DFT results

crystal  symmetry  case  theory  result
TaMo2N3  P-3m1, No. 164  P = 3 GPa  DFT-PBEsol  density of states within about 0.2 eV of the Fermi level 0.550 states/eV per atom
MgZnSe2  P3m1, No. 156  -  DFT-PBEsol  elastic Debye temperature 245.5 K